(101)-oriented WMoB surface in No. 69
functional: DFT (r2SCAN)
specific surface energy: 3.41 J/m²

(114)-oriented La$_2$MoO$_6$ surface in No. 142
functional: DFT (r2SCAN)
specific surface energy: 0.70 J/m²

CaPbTe2 in P4/mmm
functional: hybrid DFT (HSE06)
theoretical bandgap energy: 1.40 eV

(130)-oriented YIrCd$_2$ surface in No. 63
functional: DFT (r2SCAN)
work function φ: 3.71 eV

CuAu-ordered In$_{0.5}$Ga$_{0.5}$Sb, substitutional cobalt impurity at the gallium site (CoGa)
functional: r2SCAN+rVV10, against HSE06's band edges
acceptor energy level E$_A$ measured from the top of the valence band: 0.03 eV
depth ΔE of the deepest defect level from the closer of E$_c$ and E$_v$: 0.03 eV

ZnAsS$_3$ in No. 12
functional: r2SCAN+rVV10
remark: no self-trapped carrier was found
hole self-trapping energy: 0.00 eV

ordered Ba$_{0.75}$Sr$_{0.25}$Hf$_{0.0625}$Ti$_{0.9375}$O$_3$ in No. 160
functional: r2SCANh
net magnetic moment μ: 0.00 μB per atom

MgZnGe in Pnma, (210) surface
functional: DFT (r2SCAN)
ΔE$_{ads}$ of undissociated CH$_4$ at the r²SCAN level: -0.07 eV

InAsSe in No. 62
functional: HSE06 under pressure (with r2SCAN's cells and pressures)
HSE06 volume deformation potential of the minimum direct band gap: 1.41 eV

(0001)-oriented NaBC surface in No. 194
functional: DFT (r2SCAN)
remark: may be polar
specific surface energy: 1.77 J/m²

BaSr3Ti4O12 in I4mm, interstitial Ag
functional: r2SCAN, against HSE06's band edges
depth ΔE of the deepest defect level from the closer of E$_c$ and E$_v$: 1.47 eV

zinc-blende BP in F-43m, Sn on P's site
functional: the study of a defect (r2SCAN, against HSE06's band edges)
defect formation energy E$_f$ (E$_F$ at midgap, most favorable chemical potentials): 3.07 eV

Pd$_6$S in No. 163
functional: r2SCAN+rVV10
equilibrium crystal shape (ECS) elongation: 1
Wulff shape flatness: 1
percentage of total facet area from the dominant form in the equilibrium morphology: 26 %
⟨γ⟩_Wulff: 1.61 J/m²
formation energy of a 5 nm nanoparticle: 0.037 eV/atom
Wulff shape sphericity Ψ: 0.97

Mg$_3$Te$_2$Se in No. 9, carbon interstitial (C$_\text{i}$)
functional: r2SCAN+rVV10
single-atom carbon binding energy in the host: -5.10 eV
effective volume of one added carbon atom: 13.1 Å3
total magnetic moment of the cell with one extra C atom relative to the pristine cell: 2 μ_B

(001)-oriented Cu$_2$As surface in No. 129
functional: DFT (r2SCAN)
work function φ: 4.86 eV

Cd$_8$Si$_8$Sb$_{15}$Te in No. 5
functional: HSEsol
theoretical bandgap energy: 0.15 eV